Simulation summary

HSE06 run on monoclinic (P21/c) Hf0.5Zr0.5O2 with La on 9.38% of the cation sites and P on 9.38% of the cation sites, stress-free, one quasi-random Hf13Zr13La3P3O64 cell (remark: not checked against measurements) finished: calculated Eg (counting any defect levels) = 5.29 eV